Calculated properties

## Ag3AsS4 [#31], +4.5% [100]/[010] shear strain
MS-B86bl results
average electron effective mass: 0.16 m0

## B2 NiAl [#221]
r²SCAN results
density of states within about 0.2 eV of the Fermi energy: 0.404 states/eV per atom
average electron speed at the Fermi level: 7.499 10⁵ m/s
Hill shear modulus: 84.19 GPa
Young's modulus (Voigt–Reuss–Hill average): 219.2 GPa
energy relative to the CuPt-type phase: -275.1 meV/atom
polycrystalline shear wave velocity: 3.724 km s⁻¹
measured: shear modulus = 71.5 GPa (B2, 298 K), Young's modulus = 188 GPa (polycrystal, 298 K)

## Y3Ni3Cd2N2 [#166]
PBEsol results
lowest optical-branch frequency at the BZ center (negative for an imaginary mode): -41.56 1/cm

## GdAgSe2 [#109], at a pressure of 3 GPa
HSE06 results
computed VBM–CBM gap: 1.03 eV

## Ba4AsTe3 [#221], same cell size and shape as Ba4AsSe3
PET-MAD-S 1.6 (machine-learned potential) results
Hill shear modulus: 22.63 GPa
Young's modulus (Voigt–Reuss–Hill average): 59.61 GPa
elastic stiffness coefficient c11: 134.4 GPa
elastic stiffness coefficient c12: 14.19 GPa
elastic stiffness coefficient c44: 10.12 GPa
Voigt-Reuss-Hill Poisson ratio ν_VRH: 0.317

## monteponite (CdO), -1.6% equibiaxial strain in (001)
r²SCAN+D4 results
density of states within about 0.2 eV of the Fermi energy: 0.037 states/eV per atom

## V2CS [P63/mmc]
HSE12s results
density of states within about 0.2 eV of the Fermi energy: 0.126 states/eV per atom
Hill shear modulus: 76.66 GPa
Young's modulus (Voigt–Reuss–Hill average): 206.0 GPa
elastic stiffness coefficient c11: 303.6 GPa
elastic stiffness coefficient c12: 240.1 GPa
elastic stiffness coefficient c13: 124.4 GPa

## TiCrIrZn [F-43m], spins tetrahedral
PBEsol results
magnetization M: 0.00 μB/atom

## MnCo2Ni9 [#123]
HSE03 results
atomic volume: 11.3 Å³/atom

## ordered Mg0.5Zn1.5La [#123], +1.5% [110]/[001] shear strain
PBEsol results
density of states within about 0.2 eV of the Fermi energy: 0.794 states/eV per atom
strain energy Es: 0.499 meV/atom
shear stress component: 0.473 GPa

## Tl2GeBr3Cl2I [Cm], on the lattice of Cs2GeBr3Cl2I
PBEsol results
average nearest-neighbor distance ⟨dNN⟩: 2.638 Å
Tl-site bond length averaged over the 12 nearest neighbours: 3.811 Å

## La12PdAuIn4 [#189]
r²SCAN results
a-axis lattice constant: 9.093 Å
unit cell dimension c: 8.060 Å
crystallographic density Dx: 6.990 g/cm3
average nearest-neighbor distance ⟨dNN⟩: 3.234 Å
minimum first-shell coordination distance d_min of In: 3.398 Å
maximum first-shell In–neighbour separation r_max: 3.701 Å